First-principles data

TiOF₂ (R-3) by PBEsol -> D_calc 2.42 g cm⁻³ [experiment: TiOF2 (cubic, Pm-3m): density 3.09 g/cm³ (X-ray diffraction)]